{"formula": "Al2AsSb", "sg": "P1", "case": "S substituting for As (site 3 of 3), 1 in 6", "xc": "PBE+D3", "remark": "doubtful", "total magnetic moment per cell [μB]": 0.000, "highest spin moment of any atom [μB]": 0.000}
{"formula": "hexagonal indium(III) nitride", "case": "neutral indium vacancy (VIn), 36 atoms/cell", "xc": "DFT-PBEsol", "total magnetic moment per cell [μB]": 2.968, "highest spin moment of any atom [μB]": 0.431}